Compound	Symmetry	Theory	Remark	Formation energy per atom [eV per atom]
Cd2SnSiAs4	I-42m	r²SCAN+SOC	-	-0.16
Ag3Cu	Pmm2	SOGGA	-	0.09
TiRuAuPt	Pmmm	BEEF-vdW	-	-0.40
CaAgAs	I4/mmm	optB86b-vdW	-	-0.67
Mg₃Pt₆Co₂Ni	C2/m	DFT (PBEsol)	-	-0.40
InGaAlSb3	P3m1	DFT (LDA)	-	-0.10
Ba₃Lu₂S₆	I4/mmm	DFT (LDA)	-	-2.18
SrBO₃	P1	DFT (r2SCAN)	-	-2.60
Zn₃Se₂Te	P3m1	DFT (PBEsol)	-	-0.55
inverse Heusler Fe₂CoGa	-	RPA@PBEsol	doubtful: it includes the strain energy of another functional's geometry	-0.17
CsRbTe	F-43m	MS2	-	-1.08
YRhAuAg	Pmmm	MACE-MPA-0 (machine-learned potential)	-	-0.53
RuNi₈	I4/mmm	DFT (PBEsol)	-	0.05
BeZn₃Se₄	R3m	DFT (PBEsol)	-	-0.67
MgTiCuZn	F-43m	SCAN	-	-0.19
Ga₆P₃SbAs₂	Cm	DFT (LDA)	-	-0.30
Na₆In₂As₃P	Cm	AM05	doubtful: it includes the strain energy of another functional's geometry	-0.36
La₂PtCuGe₂	P-6m2	DFT (LDA)	-	-0.86
In2Ga5Sb7	R3m	DFT (PBEsol)	-	-0.09
ordered In₀.₂Ga₀.₈As	Imm2	DFT (LDA)	doubtful: it includes the strain energy of another functional's geometry	-0.29
InGa₅ScSb₇	R3m	DFT (r2SCAN)	-	-0.26
cubic CsGeBr₃	Pm-3m	optB88-vdW	doubtful: it includes the strain energy of another functional's geometry	-1.44
YHfB₄	Immm	SevenNet-0 (machine-learned potential)	-	-0.78
CdCu	P-6m2	DFT (LDA)	-	0.11